ZrVO4 (Pmc21); PET-OMat-S (machine-learned potential); minimum optical phonon frequency ω_min at the Γ point (imaginary modes negative) 25.96 cm⁻¹
Ca3ZnO4 (R-3m); rigid-ion Morse (force field); minimum optical phonon frequency ω_min at the Γ point (imaginary modes negative) 58.79 cm⁻¹